DFT results

compound & symmetry & case & functional & theoretical energy band gap [eV] \\
\hline
Zn$_5$Ir$_6$Ge & No. 65 & (010) surface, 6.4-Å-thick slab & DFT-HSE06 & 0.00 \\